Task: estimate the DFT (r2SCAN) result for monoclinic Y<sub>2</sub>Sc<sub>3</sub>Pt<sub>2</sub> (C2/c).
Answer: electron velocity at the Fermi level 1.68 10⁵ m/s

Task: estimate the DFT (r2SCAN) result for orthorhombic LuScIr (Pnma).
Answer: electron velocity at the Fermi level 2.10 10⁵ m/s

Task: estimate the DFT (r2SCAN) result for Pa3Co4Ni2Ga5 (Immm).
Answer: electron velocity at the Fermi level 2.46 10⁵ m/s

Task: estimate the DFT (r2SCAN) result for orthorhombic Ta<sub>6</sub>NbAl (Pmn2<sub>1</sub>).
Answer: electron velocity at the Fermi level 2.18 10⁵ m/s